According to PBEsol, TaNb2Au (P4/nmm) has a density of 13.47 g/cm³, an energy above competing phases of 24 meV/atom and a states at Fermi level of 0.78 per eV per atom.
According to r2SCAN, the (010) surface plane of ZnGa₅HfN₇ (Cm) has an adsorption energy of whole CH4 in r2SCAN of -0.53 eV.
At the HSE06, as a correction to r2SCAN+rVV10 level, the (001) surface plane of MgCdTe₂ (P4̄m2) shows an ionisation energy by HSE06 at the most stable face of 5.95 eV and an electron affinity by HSE06 of 3.99 eV.
At the r2SCAN level, the (001) surface plane of Ba₂SrH₄Cl₂ (I4/mmm) shows a surface energy of 0.21 J/m².
At the HSE06 level, CaZnAl₂GeTe₃ (P2₁) shows a formation energy of -0.64 eV per atom.
At the r2SCAN, against HSE06's band edges level, a Hᵢ center in InGaSb₂ (I4̄2d) shows a defect's donor level, below the conduction-band bottom of 0.00 eV, a defect's acceptor level, above the valence-band top of 0.46 eV, a defect's deepest level, from the nearer band edge of 0.00 eV and a formation energy of interstitial H⁺ at the valence-band top of 1.53 eV.
At the r2SCAN level, MgSnAs2 (P-4m2) shows a shear modulus of 25 GPa and a Young's modulus of 65 GPa.
According to RPBE, the (101̄1) surface plane of TiMo₅HTe₈ (P3₁) (slab: large) has an adsorption energy of C by RPBE of 2.88 eV, an adsorption energy of O by RPBE of -0.43 eV and an adsorption energy of C less that of O by RPBE of 3.30 eV.
At the r2SCAN level, Sc₅MgCu₄ (P4/m) shows a bulk modulus of 82 GPa.
According to HSE06, Ca₂AlNbO₆ (R3̄) has a calculated band gap of 5.03 eV.
At the r2SCAN level, the (202̄1) surface plane of ScHfFe₄ (P6₃mc) shows a surface energy of 2.35 J/m².
According to r2SCAN, Mn₂SbAs (P6̄m2) has a bulk modulus of 57 GPa.
According to r2SCAN, CsBaSr2Mg7Al9N16 (P1) has an electronic permittivity by r2SCAN of 4.86.
According to r2SCAN, Pt₂GaGe₃ (Pn3̄m) has a volume of 17.9 Å³ per atom.
At the band alignment in G0W0 (on r2SCAN's bands) level, the (101) surface plane of BeCO₃ (I4₁/acd) shows an ionisation energy by G0W0 at the most stable face of 11.24 eV and an electron affinity by G0W0 at the most stable face of 1.12 eV.
At the r2SCAN+rVV10 level, InAlSi₂Se₄S₂ (C2) shows a volume of 22.9 Å³ per atom.